When CaCuAuSn2 [No. 10] (1/1 superlattice) is calculated with DFT-PBEsol, the K0 is 70 GPa. We ran DFT-r2SCAN on CaO2 (calcium peroxide) [No. 139] and found that its average volume per atom is 12.1 Å^3/atom.